Simulation summary

orthorhombic Ti2PtAl3 [Cmmm] | r²SCAN | net magnetic moment μ: 0.00 μB/atom
cubic MgZrCoRh [F-43m] | r²SCAN | net magnetic moment μ: 0.00 μB/atom
tetragonal ScMnAl5 [P4/mmm] | r²SCAN | net magnetic moment μ: 0.00 μB/atom
orthorhombic Cs2RbUCl6 [Pmmn] | r2SCAN+U | net magnetic moment μ: 0.30 μB/atom
Y2Fe17C3 [R-3m] | r²SCAN | net magnetic moment μ: 1.91 μB/atom
monoclinic SrCaMnGaO5 [C2] | r2SCAN+U | net magnetic moment μ: 0.00 μB/atom
monoclinic Cs2PaSe3 [C2/m] | r2SCAN+rVV10 | net magnetic moment μ: 0.00 μB/atom
tetragonal Rb2TiCl4 [I4/mmm] | r2SCAN+U+rVV10 | net magnetic moment μ: 0.00 μB/atom
trigonal LiPuAg2Sb2 [P-3m1] | r²SCAN | net magnetic moment μ: 0.00 μB/atom
tetragonal Co2RuGa4 [I4/mmm] | r²SCAN | net magnetic moment μ: 0.09 μB/atom
Fe2RuGa [P4/mmm] | r²SCAN | net magnetic moment μ: 1.63 μB/atom
monoclinic Hf2ZrCo2Pd2As4 [Pm] | r²SCAN | net magnetic moment μ: 0.00 μB/atom